Compound; Space group; Functional; Calculated band gap including spin-orbit coupling [eV]
La8SiTe4S3; R-3m, rhombohedral; HSE; 0.00
PdCu3Au7; P3m1; r²SCAN; 0.00